DFT results

| formula | symmetry | observed | theory | result |
|---|---|---|---|---|
| Cs2SbF5 | Cmcm | - | r²SCAN+rVV10 | density 4.90 g/cm3; E_compound − E_competing phases -67 meV/atom; energy of cohesion 3.99 eV/atom |
| rutile-type vanadium difluoride | - | density = 3.96 g/cm³ (293 K) | GGA-PBE | density 3.87 g/cm3; energy of cohesion 5.02 eV/atom |
| Na5Ba2MnSi2 | Amm2 | - | r²SCAN | maximum on-site magnetic moment 3.84 μB; volume magnetization μ0M 0.00 T; Fermi-level spin polarization magnitude 2 %; energy change from FM to the most stable non-FM ordering -208 meV per magnetic atom |
| Ta3Co3B2P | P-62m | - | r²SCAN | density 12.39 g/cm3; E_compound − E_competing phases 52 meV/atom; energy of cohesion 6.60 eV/atom; DOS(EF) 0.40 per eV per atom |